| Compound | Symmetry | System | Functional | Remark | Result |
|---|---|---|---|---|---|
| bare m-HfO<sub>2</sub>(-111) with adsorbed Si<sub>2</sub>H<sub>6</sub> | - | intact molecule, surface coverage 0.76 nm^-2 | HSE06-D3//r2SCAN+rVV10 | not checked against measurements; at best metastable, as a reacted form is lower in r2SCAN+rVV10 | adsorption energy (negative if bound) -1.35 eV |
| Al<sub>2</sub>Sr | Imma, No. 74 | r2SCAN-relaxed structure, a < c < b | PBEsol | - | ballistic conductance per unit area across the (001) plane 0.178 ×10¹⁵ S/m²; ballistic conductance per unit area across the (100) plane 0.225 ×10¹⁵ S/m²; ballistic conductance per unit area across the (010) plane 0.149 ×10¹⁵ S/m²; ballistic conductance per unit area across the (110) plane 0.212 ×10¹⁵ S/m²; ballistic conductance per unit area across the (101) plane 0.220 ×10¹⁵ S/m²; ballistic conductance per unit area across the (011) plane 0.172 ×10¹⁵ S/m² |
| near-interfacial V_O defect with one S atom added, a-SiO<sub>2</sub> on a-InGaZnO<sub>4</sub>, model #2 | - | 6.6 angstroms inside the InGaZnO<sub>4</sub> (amorphous) from interface 1 | HSE06 | one site in one model; this method missed its lab check | (+2/0) charge transition level above the VBM of amorphous InGaZnO<sub>4</sub> 1.54 eV |
| β-ZrF<sub>4</sub>(100) surface | - | reaction Zr* + F* + Htfac(g) → Zr(tfac)* + HF(g) (tfac = trifluoroacetylacetonate) at a top Zr atom (originally bonded to 6 F), A = 1.54 nm² per surface cell | ωB97M-V//r2SCAN+rVV10 | not checked against measurements | ΔE of ligand uptake -0.95 eV |
| gaseous GaH2(NHMe)⁺ | - | doublet, cation of: dihydrido(methylamido)gallium | ωB97X-D3(BJ) | - | Hirshfeld atomic charge of Ga 0.67 e; Hirshfeld charge on each terminal H atom bonded to the central Ga -0.06 e; Hirshfeld charge on the methylamido ligand 0.45 e; Hirshfeld spin on Ga 0.05; Hirshfeld spin population of each monatomic H ligand on the central Ga 0; Hirshfeld spin population on the methylamido ligand 0.96 |
| amorphous 5:1:6 indium-gallium-zinc oxide | - | Zn atom (neighbours O at 1.97, 2.00, 2.09 and 2.19 Å; H at 1.82 Å; nearest metal In at 3.02 Å; 1.82 Å from the defect) at an O vacancy holding two H (charge 0; as two H on metals; the missing O was bonded to 1 In and 3 Zn; nearest metals Zn at 1.9 Å, Zn at 1.9 Å, In at 2.1 Å, Zn at 2.2 Å and In at 3.6 Å) | HSE06 on r2SCAN geometries | such values missed their lab check; a learned potential made the glass | QCC C_Q for Zn-67 23.8 MHz; asymmetry parameter of the nuclear quadrupole interaction 0.58 |
| 4H-SiC | - | complex of a C monovacancy and a H interstitial defect, 4H polytype, charge -1, on the C site with 4 Si at 1.89 Å, atom: Si with 1 H at 1.64 Å and 3 C at 1.90 to 1.92 Å, 1.6 Å from the defect | r2SCAN | the vacancy's electrons may be shared out unevenly | ground-state Bader charge of Si 2.12 e; Δq<sub>Bader</sub>(Si) relative to the pristine bulk -0.61 e |
| gas-phase dissociative electron attachment e⁻ + ZnMe(OSiMe3) → Zn(OSiMe3)⁻ + CH3 | - | - | r2SCAN-D4//ωB97X-D3(BJ) | not checked against measurements | thermochemical onset at 0 K 1.20 eV |
| MoOCl<sub>4</sub> adsorbed at the bare (100) facet of TiN | - | intact molecule, surface coverage 0.86 nm^-2 | r2SCAN+rVV10 | partly dissociated, with a bond stretched by over 18% | Q<sub>Bader</sub>(adsorbate), net -1.71 e; work function change upon adsorption 2.46 eV; modulus of the adsorbate's Hirshfeld-projected spin magnetic moment 2.01 μB |
| amorphous SiO<sub>2</sub> with 4.1×10¹⁴ OH/cm² | - | reaction O-[C4H12NSi]* + MoO2Br2 → O-MoOBr2(O[C4H12NSi])* at a full inhibitor layer of bis(dimethylamino)dimethylsilane (bound by SiMe2(NMe2)2 + H* → SiC4H12N* + C2H7N; 2.1 per nm²), less one molecule per cell,, A = 1.45 nm², P = 10 Pa | transition-state theory on r2SCAN+rVV10 | not checked against measurements; an unconfirmed saddle; one patch of a glass that a learned potential made; the product can fall back, so it assumes a further step that takes 1 s; the reference layer relaxed to a lower form; the slab has a lower form; with estimated vibrations | log10 of the net rate per site in s⁻¹ at 250 °C, for this reaction in the absence of competing ones -9.5; log10 of the net rate per site in s⁻¹ at 400 °C, for this reaction in the absence of competing ones -9.4; log10 of the net rate per site in s⁻¹ at 550 °C, for this reaction in the absence of competing ones -10.2 |
| Mg-doped wurtzite ZnO with Mg on 50% of cation sites | - | uniform switching path through layered-hexagonal, (0001) film, ε<sub>biax</sub> = -2%, one quasirandom Zn<sub>24</sub>Mg<sub>24</sub>O<sub>48</sub> cell | r2SCAN+rVV10 | - | P<sub>sp</sub> (half the switching charge along c) 89.8 μC cm⁻²; average displacement of the anions with respect to the cations 1.313 Å; effective charge per anion over the polarisation reversal path -1.96 e |
| twofold-coordinated N with a dangling bond (bonded to two Si) near the Si<sub>3</sub>N<sub>4</sub>/Si(001) interface | - | 3.0 Å into the amorphous Si3N4 from interface 1, total charge 0, reaction: N• + H2 → N-H + H | r2SCAN | one path at one site in one model; the released atom ends up bonded, not free; an end point may not be fully relaxed; only H's modes are counted; not checked against measurements | zero-point energy correction to the forward activation energy, with hydrogen -0.133 eV; ZPE(TS) − ZPE(initial state), D isotope -0.094 eV; zero-point energy correction to the reverse barrier for hydrogen -0.184 eV; ZPE(transition state) − ZPE(final state) for deuterium -0.130 eV; change in reaction energy due to zero-point energy, for hydrogen 0.052 eV; ZPE correction to the reaction energy (D) 0.036 eV |
| pair of neutral Li and Ar atoms in vacuum | - | interaction energy as a fraction of the bare internuclear repulsion, lowest state identified | scalar-relativistic r2SCAN | not checked against measurements | screening function at an interatomic distance of 3.25 Å 0.000177 |
| bare silicon (001) wafer surface, 2×1 reconstructed | - | reaction BH3(g) → BH2* + H* (dissociative adsorption) at facing atoms of two dimer rows (bare Si and bare Si), lateral cell area of 2.36 nm² | HSE06-D3(BJ)//r2SCAN+rVV10 | not checked against measurements | reactant adsorption energy (negative if bound) -1.35 eV |
| gas-phase reaction CH3CH(CH3)NCCH2 → CH3CHCH2 + CH2CNH | - | - | CCSD(T)//ωB97M-V | the same calculation in ωB97M-V missed its lab check on main-group barriers | activation enthalpy at 298 K (one step) 273.0 kJ mol⁻¹ |
| layered hexagonal (held flat) AlN with B on 4.17% of the cation sites | - | clamped to the wurtzite phase's (0001) plane at -3% biaxial strain, one quasi-random Al46B2N48 cell | LDA | not checked against measurements | cell parameter a 2.975 Å; c-axis lattice constant 4.672 Å |